According to DD-r2SCAN, a defect pair of a vacant O site and Sn substituting for Hf in baddeleyite-type hafnium dioxide (most favourable atomic arrangement for each defect charge) (remark: its two charges lie on unlike sites or axes; not checked against measurements) has a charge-state transition level (0/2+) referenced to the VBM of 3.51 eV, a pressure coefficient of the (+2/0) transition level relative to the valence band maximum of 0 meV/GPa and a linear pressure coefficient of E_CBM − ε(+2/0) of 8 meV/GPa.
According to DD-r2SCAN, N on As's site next to a vacancy of As in zinc-blende GaAs (space group F-43m) (in its lowest form at each charge) has a charge-state transition level (+/3+) referenced to the VBM of 0.03 eV, a pressure coefficient of the (+3/+1) transition level relative to the valence band maximum of -97 meV/GPa and a linear pressure coefficient of E_CBM − ε(+3/+1) of 211 meV/GPa.